First-principles data

K<sub>2</sub>PbHgO<sub>4</sub> (#10) by r2SCAN => mean Bader basin volume (K) 18.2 Å³, mean Bader basin volume (Pb) 14.8 Å³, mean Bader basin volume (Hg) 19.2 Å³, mean Bader basin volume (O) 14.2 Å³
rhombohedral H6 Li3 Mn1 Na1 (No. 166) by r2SCAN => mean Bader basin volume (Na) 10.5 Å³, mean Bader basin volume (Li) 3.6 Å³, mean Bader basin volume (Mn) 12.1 Å³, mean Bader basin volume (H) 12.4 Å³
Na<sub>2</sub>BaCaBr<sub>6</sub> (#146) by r2SCAN+rVV10 => mean Bader basin volume (Na) 9.5 Å³, mean Bader basin volume (Ba) 28.8 Å³, mean Bader basin volume (Ca) 14.2 Å³, mean Bader basin volume (Br) 43.4 Å³
YRuSi2 (Pnma) by r2SCAN => mean Bader basin volume (Y) 15.0 Å³, mean Bader basin volume (Ru) 19.9 Å³, mean Bader basin volume (Si) 17.2 Å³
Mg6NiPt5 (Cmmm) by r2SCAN => mean Bader basin volume (Mg) 5.2 Å³, mean Bader basin volume (Ni) 18.7 Å³, mean Bader basin volume (Pt) 26.6 Å³
Y<sub>2</sub>AuGa<sub>8</sub> (#123) by r2SCAN => mean Bader basin volume (Y) 15.3 Å³, mean Bader basin volume (Au) 23.4 Å³, mean Bader basin volume (Ga) 19.6 Å³
rhombohedral Ni<sub>3</sub>Se<sub>2</sub> by r2SCAN => mean Bader basin volume (Ni) 11.8 Å³, mean Bader basin volume (Se) 19.4 Å³
Zr<sub>4</sub>Ir<sub>12</sub>B<sub>15</sub> (#2) by r2SCAN => mean Bader basin volume (Zr) 11.2 Å³, mean Bader basin volume (Ir) 16.5 Å³, mean Bader basin volume (B) 7.0 Å³
Sc<sub>3</sub>Pt<sub>2</sub>Ga<sub>9</sub> (#71) by r2SCAN => mean Bader basin volume (Sc) 12.1 Å³, mean Bader basin volume (Pt) 22.9 Å³, mean Bader basin volume (Ga) 17.3 Å³
RuBr<sub>2</sub>F<sub>6</sub> (#2) by r2SCAN+rVV10 => mean Bader basin volume (Ru) 9.3 Å³, mean Bader basin volume (Br) 26.1 Å³, mean Bader basin volume (F) 14.3 Å³
TaRu<sub>7</sub> (#187) by r2SCAN => mean Bader basin volume (Ta) 12.1 Å³, mean Bader basin volume (Ru) 14.3 Å³
Sc4IrGe8 (Pmm2) by r2SCAN => mean Bader basin volume (Sc) 11.5 Å³, mean Bader basin volume (Ir) 22.9 Å³, mean Bader basin volume (Ge) 21.2 Å³
Hf<sub>2</sub>TiNi<sub>4</sub>Ge<sub>4</sub> (#71) by r2SCAN => mean Bader basin volume (Hf) 13.3 Å³, mean Bader basin volume (Ti) 11.3 Å³, mean Bader basin volume (Ni) 12.7 Å³, mean Bader basin volume (Ge) 17.4 Å³
Ba7AuSb2O2 (I4/mmm) by r2SCAN+rVV10 => mean Bader basin volume (Ba) 29.0 Å³, mean Bader basin volume (Au) 49.8 Å³, mean Bader basin volume (Sb) 59.0 Å³, mean Bader basin volume (O) 16.0 Å³
CoNi<sub>2</sub>ZnN (#123) by r2SCAN => mean Bader basin volume (Co) 10.5 Å³, mean Bader basin volume (Ni) 10.7 Å³, mean Bader basin volume (Zn) 12.3 Å³, mean Bader basin volume (N) 7.7 Å³
NiRuF<sub>5</sub> (#15) by r2SCAN+U => mean Bader basin volume (Ni) 10.3 Å³, mean Bader basin volume (Ru) 13.1 Å³, mean Bader basin volume (F) 14.3 Å³